Simulation summary

[scalar-relativistic CCSD(T)] free pair of neutral copper and krypton atoms, lowest state found, referenced to the free atoms (remark: not checked against measurements): two-body interaction energy at 0.8 Å separation = 305.4 eV, two-body interaction energy at 0.9 Å separation = 178.9 eV, two-body interaction energy at 1 Å separation = 109.3 eV, two-body interaction energy at 1.1 Å separation = 68.93 eV, two-body interaction energy at 1.2 Å separation = 44.23 eV, two-body interaction energy at 1.3 Å separation = 28.53 eV
[r²SCAN on HSE06 geometries] 4H-SiC (space group P63mc), vacancy of C next to a vacancy of Si, 4H polytype, charge 0, spin 1, on the hexagonal site of Si and the quasi-cubic site of C, about Cs symmetry, nucleus: Si with 4 C at 1.83 to 1.90 Å, 1.83 Å from the atom with the most spin, mean of 2 alike (remark: the ground state is unsure): Voronoi spin population of the atom = 0.007 electrons
[RPBE//r²SCAN+rVV10] fluorinated α-Al2O3(0001) with 15.3 F/nm², reaction AlH* + F* + SiH4(g) → AlH2* + SiH3F(g) at a top Al atom (originally bonded to 3 O and 3 F), surface area of 1.37 nm² per cell (remark: not checked against measurements): reaction energy of the ligand's uptake = 0.73 eV
[r²SCAN ΔSCF on r²SCAN+rVV10 geometries] OH-terminated amorphous SiO2 (4.1 OH nm⁻²), C atom (in a molecule with no bond to the surface; bonded to 3 H and N; one of 4 alike) of intact adsorbed SiMe2(NMe2)2, coverage 0.69 × 10¹⁴ cm⁻² (remark: its lab check passed, but had no case like this; one small patch, and a learned potential made the glass; the surface is metastable, as it has a lower form): C 1s core-electron binding energy (CEBE) from the adsorbate-free substrate's vacuum level on a scale anchored to one measured line = 291.42 eV
[ωB97M-V//ωB97X-D3(BJ)] gaseous CuCp2, name: bis(cyclopentadienyl)copper (remark: spin-contaminated): change in cation energy upon geometry optimization from the neutral structure (cation rearranges) = -1.16 eV
[B2GP-PLYP-D3(BJ)//ωB97X-D3(BJ)] vapor-phase elimination of atomic Br from SnCl2Br to give SnCl2 (remark: not checked against measurements): ΔE_diss(0 K) = 1.28 eV
[DFT (PBEsol)] B-doped wurtzite Al0.75Sc0.25N with B on 8.33% of cation sites, (0001)-oriented film at +1% biaxial strain, single Al32Sc12B4N48 special quasirandom structure, monodomain (remark: not checked against measurements): piezoelectric modulus e33 = 2.71 C/m², piezoelectric modulus e31 = -0.57 C/m², piezoelectric modulus e15 = -0.20 C/m², substrate-clamped piezoelectric coefficient (e31,f) = -2.20 C/m²
[ωB97M-V/SMD//B3LYP-D4] SiH2(OH)–Ge(GeH3)3 + H2O (aqueous Si–Ge cleavage, SiGe cluster model), pure water, 3 explicit water molecules added, direct reaction, no adduct formed (remark: this method missed its lab check): E_elec(RC) rel. to isolated reactants = -40.3 kJ/mol, electronic energy of the first transition state relative to the separated reactants (Si-O forms, Si-Ge breaks and H transfer) = 27.6 kJ/mol, Eel(INT, bond broken, new group on the center) − Eel(separated reactants) = -9.2 kJ/mol, ΔE(TS2, H transfer) relative to separated reactants = 5.3 kJ/mol, electronic energy ΔE of the product complex referenced to the free reactants = -110.4 kJ/mol
[rev-vdW-DF2] Si/Ti-terminated TiSi(210) with one outermost Si atom replaced by As, axes b < c < a: z(As) − z(top atoms of clean surface) = 0.09 Å, As offset from the lattice site = 0.10 Å, d_min(As–Si) = 2.50 Å, d_min(As–Ti) = 2.56 Å, Bader charge on As = -1.21 e, Δr_max (host atoms) = 0.06 Å
[rev-vdW-DF2] Al(CH3)3 adsorbed on the Ni (111) facet (remark: this method missed its lab check on binding energies; some starts fell apart, so it may be short-lived): free energy of adsorption with harmonic vibrational contributions at 200 °C and 10 Pa = -0.16 eV, free energy of adsorption with harmonic vibrational contributions at 300 °C and 10 Pa = 0.12 eV, free energy of adsorption with harmonic vibrational contributions at 400 °C and 10 Pa = 0.38 eV
[scalar-relativistic ωB97M-V] free pair of neutral aluminum and antimony atoms, lowest state found, referenced to the free atoms (remark: not checked against measurements): two-body interaction energy at 0.2 Å separation = 11635.4 eV, two-body interaction energy at 0.25 Å separation = 7174.9 eV, two-body interaction energy at 0.3 Å separation = 4777.4 eV, two-body interaction energy at 0.35 Å separation = 3328.2 eV, two-body interaction energy at 0.45 Å separation = 1697.0 eV, two-body interaction energy at 0.5 Å separation = 1254.8 eV
[transition-state theory on optB88-vdW//r²SCAN+rVV10 (no better than guessing on published processes)] bare Cu(111) as against amorphous SiO2 with 4.1 × 10¹⁴ OH/cm², initial uptake of tetraisopropoxohafnium after the inhibitor (dimethylamino)trimethylsilane (100 Pa; a full layer wherever it stays), at 10 Pa precursor (remark: r2SCAN+rVV10 missed its lab check on sticking probabilities; first steps on ideal surfaces, not a film's selectivity; one patch of a glass that a learned potential made; the limits are for a further step that takes 1 s or no time; the slab has a lower form; this approach missed its lab check on selectivity; uptake on Cu(111) may be too high; uptake on SiO2 may be too high): lower bound on the uptake rate on Cu(111) relative to that on SiO2 at 250 °C, as log10 = 11.0, upper limit of log10(R_Cu(111)/R_SiO2) for uptake at 250 °C = 12.1
[rev-vdW-DF2] pristine Mo(110) slab, band of the up-and-down vibration of H bonded to three Mo (mixed with the in-plane vibration of H bonded to three Mo; one mode per cell) at the reacting site after the step NH3 → NH2* + H* (NH3 dissociates at a bond to H), in-plane cell area of 1.1 nm² (remark: such values missed their lab check in r2SCAN+rVV10; the product may have lower forms): harmonic wavenumber = 1179 cm-1
[r2SCAN meta-GGA] alpha-Ti (space group P6_3/mmc, No. 194), vacancy-assisted diffusion of substitutional Si on Ti sites, path: the lowest for long-range travel within one plane (remark: a rival form or path lies close; the same calculation in PBEsol missed its lab check): lowest principal value of the migration dipole tensor, P_saddle − ⟨P_ground⟩ with the ground state averaged over its orientations (positive when it dilates the lattice) = -2.1 eV, ΔP2 (ΔP1 ≤ ΔP2 ≤ ΔP3), principal values of the saddle-point elastic dipole minus the orientation-averaged ground-state dipole, positive = expansive = -1.0 eV, max. principal value of the migration dipole tensor, transition state minus orientational average of the ground state (> 0 for expansion) = 8.9 eV
[RPBE//rev-vdW-DF2] the reaction Ru(acac)2(CO)2(g) + 19/3 O3(g) → Ru(s) + 6 CO2(g) + 6 CO(g) + 7 H2O(g), acac: acetylacetonate (remark: this method missed its lab check, putting depositions too far uphill): reaction energy (electronic) = -42.27 eV, reaction free energy at 200 °C with each gas at 1 bar = -50.74 eV, reaction free energy at 300 °C with each gas at 1 bar = -52.46 eV, reaction free energy at 400 °C with each gas at 1 bar = -54.14 eV
[HSE06 on r²SCAN geometries] amorphous InGaZnO4 of low density (4.75 g/cm³), Ga atom (bonded to 4 O; 2.33 Å from the defect) at interstitial H (charge -1; as a hydroxyl; nearest metals Ga at 2.3 Å, In at 2.6 Å, Zn at 3.0 Å, Ga at 3.1 Å and In at 3.1 Å) (remark: such values missed their lab check; a learned potential made the glass; metals trap two of the electrons, and in HSE06 such forms are almost never as stable as charge +1): nuclear quadrupole coupling constant C_Q of ⁷¹Ga = 7.1 MHz
[harmonic transition-state theory on rev-vdW-DF2] Mo(NH3)I4*-to-Mo(NH2)(HI)I3* conversion on Mo/N-terminated beta-Mo2N(001) (remark: this method missed its lab check on barriers; the program warned about an electronic state; close to its periodic image, so may depend on the cell's size; only an estimate, as no saddle converged; a reactant or product has no intact minimum): decadic logarithm of the backward rate coefficient in s⁻¹ at 300 °C = -2.7
[PBE0-D3(BJ)] gaseous MoCl5(OMe2): shortest Mo–Cl bond distance between the central atom and a ligand = 2.231 Å, longest molybdenum-chlorine distance from centre to ligand = 2.310 Å, Mo-L bond length (L bound through O) = 2.273 Å, partial charge on the central Mo from IAO population analysis = 1.26 e, Bader partial charge on the Mo centre = 2.20 e
[rev-vdW-DF2] Al(CH3)2I adsorbed on the Cu (111) facet (remark: this method missed its lab check): adsorbate binding energy (negative = attractive) = -1.64 eV, ΔE_form (ref. Al(s), CH4(g), HI(g), H2(g)) = -1.38 eV
[PBEsol ΔSCF on r²SCAN+rVV10 geometries] bare NiAl (110) substrate, surface Ni atom (bonded to H, 6 Al and 3 Ni, and to Se of the adsorbate; 0.1 Å below the adsorbate-free surface's top heavy atom; one of 2 alike) beside reacted H2Se (split into Se (on Al and Ni) and 2 × H (on Ni)), coverage 1.08 × 10¹⁴ cm⁻² (remark: its lab check passed, but had no case like this; other products may be lower): Ni 2p3/2 binding energy (referenced to the Fermi level, calibrated to one measured line) = 852.78 eV, Ni 2p3/2 chemical shift referenced to the substrate's own Ni 2p3/2 line = -0.09 eV
[HSE06 hybrid DFT] an O vacancy in amorphous In-Zn oxide (In:Zn = 2:1) (remark: a learned potential made the glass; not checked against measurements; the RPA puts such levels lower in energy; leaves out sites that trap nothing; some of its traps are shallow in r2SCAN, and may ionise in a larger cell): standard deviation among sites of the thermodynamic charge transition level (+2/0) = 0.33 eV, transition energy E(+2/0), standard deviation over sites, after any downhill jump in each charge state = 0.32 eV, σ[ε(+2/0)] over sites, both charges kept on one site = 0.37 eV
[r2SCAN meta-GGA] amorphous 4:2:3 indium-gallium-zinc oxide, O atom (bonded to 2 In and 2 Ga; 2.92 Å from the defect) at interstitial H (charge -1; as a hydroxyl; nearest metals Ga at 2.3 Å, Zn at 2.5 Å, Zn at 2.5 Å, Zn at 2.5 Å and Ga at 2.6 Å) (remark: such values missed their lab check; a learned potential made the glass; it may ionize in a larger cell; metals trap two of the electrons, and in HSE06 such forms are almost never as stable as charge +1; the sign means little, as η is near 1): oxygen-17 quadrupolar coupling C_Q = 2.39 MHz, η (EFG) = 1
[r²SCAN + Boltzmann transport with a constant mean free path] hexagonal CdBaGe (space group P6_3/mmc, No. 194), DFT-r2SCAN optimised crystal structure (remark: not checked against measurements; its Fermi surface is small, so slight doping could change this greatly): three-axis average of the transverse orbital MR at a field-mean free path product of 100 T nm = 2.9 %, three-axis average of the transverse orbital MR at a field-mean free path product of 1000 T nm = 160 %, orbital Δρ/ρ (B ∥ I, three-axis average, Bℓ = 100 T nm) = 0.13 %, orbital Δρ/ρ (B ∥ I, three-axis average, Bℓ = 1000 T nm) = 2.5 %
[transition-state theory on r²SCAN+rVV10] clean (110) surface of tungsten, MoO2Cl2 adsorbed on a full inhibitor layer of aniline (bound by aniline → C6H6N* + ½ H2; 2.0 per nm²), in-plane cell area 1.48 nm², pressure of the gas 10 Pa (remark: not checked against measurements; with estimated vibrations): log10 of the equilibrium fractional coverage of the molecular (non-dissociated) precursor state at 400 °C, ignoring its reactions = 0.0
[DFT-LDA] perovskite BaTiO3 with 5 Zr for Ti in 8 formula units, one quasi-random cell, stress-free, space group Pm, pseudocubic axes a ≤ b ≤ c (remark: not checked against measurements; functionals give different space groups; the cell is polar, so this may be a frozen ferroelectric's response; includes local shifts around the defects): point-charge polarization with formal ionic charges = 9.7 μC cm⁻²
[CCSD(T)//ωB97X-D3(BJ)] gas-phase dissociative ionization e⁻ + C6H5I → C6H4I⁺ (SMILES Ic1[c]cccc1) + H + 2 e⁻, parent molecule: iodobenzene: 0 K thermochemical limit for the reaction = 13.14 eV
[detailed balance with unit sticking on optB88-vdW//rev-vdW-DF2] SiHCl3 adsorbed on Co/Si-terminated CoSi(100) (remark: the same calculation in rev-vdW-DF2 missed its lab check on binding energies; a pose with a barely broken bond is lower; some starts fell apart, so it may be short-lived): base-10 logarithm of the desorption rate constant in s⁻¹ at 200 °C = 4.6, base-10 logarithm of the desorption rate constant in s⁻¹ at 300 °C = 6.6, base-10 logarithm of the desorption rate constant in s⁻¹ at 400 °C = 8.0
[r²SCAN+rVV10 with PBEsol's Born charges and ε∞] perovskite BaTiO3:Sn (7 Sn_Ti per 8 f.u.), one quasi-random cell, stress-free, space group Pm-3m, pseudocubic axes a ≤ b ≤ c, single domain at 0 K and fixed strain (remark: this method missed its lab check): mean zero-frequency dielectric permittivity ε(0) = 23.6, static dielectric tensor component εaa = 23.6, static dielectric constant along b = 23.6, static k value in the c direction = 23.6
[r2SCAN meta-GGA] Al-doped Cu(111)/bcc Ta(110) coincidence interface, area per solute 0.78 nm², surface cell ratio 14:10, relative rotation 10.2°, residual Ta strain 3.1% / -2.7% (remark: this method missed its lab check; an idealized interface, with no sites tried inside the Ta; the conductor would break within itself first): solute-induced change in the work of separation per solute atom in the Rice-Wang model, solute on the Ta side after fracture (negative = embrittling) = 0.79 eV, areal change in interface separation energy caused by the solute, solute left on the Ta surface = 0.16 J m⁻²
[r²SCAN on r²SCAN+rVV10 geometries] FSG (SiOF) with 7 at.% F (modeled as Si36F8O68), reaction Si-O + HCl → Si-Cl + H-O of one molecule with one Si-O bond, mean from a sample of 3 typical bonds (remark: the same calculation in r2SCAN+rVV10 missed its lab check on reaction energies; the glass is a bond-switching model; at some sites the attacked bond doesn't fully break): net reaction energy E_rxn (reference: molecule in vacuum and empty glass matrix, negative values favorable) = 1.19 eV
[B2GP-PLYP-D3(BJ)//ωB97X-D3(BJ)] vapor-phase elimination of atomic F from AsF2 to give AsF (remark: not checked against measurements): ΔE_diss(0 K) = 4.53 eV
[ωB97M-V/SMD//B3LYP-D4] the aqueous reaction Si(OH)3(CH3) + S(O)2(OH)(OOH) → Si(OH)3(OCH3) + H2SO4, undissociated molecules at 1 mol/L in pure water, no explicit solvent (remark: checked against only a few measurements): ΔG at 25 °C = -348.9 kJ/mol, electronic reaction energy = -355.8 kJ/mol